First-principles data

| Crystal | Space group | Case | Functional | Average volume per atom [A^3/atom] |
|---|---|---|---|---|
| Co3NiGeSi3 | No. 146 | biaxially strained by +2% in the (0001) plane | PBEsol | 11.3 |